At the r2SCAN+rVV10 with HSE06 band edges level, the cubic LaAlO3 (110)/orthorhombic Ta3N5 (001) interface shows a valence band lineup (LaAlO3 measured from Ta3N5) of -1.22 eV and a conduction band lineup (LaAlO3 measured from Ta3N5) of 1.41 eV.
According to r2SCAN+rVV10 with HSE06 band edges, the rhombohedral La4Ti3O12 (10-14)/tetragonal AlInP2 (001) [zincblende (100)] interface has a valence band lineup (La4Ti3O12 measured from AlInP2) of -2.75 eV and a conduction band lineup (La4Ti3O12 measured from AlInP2) of -0.440 eV.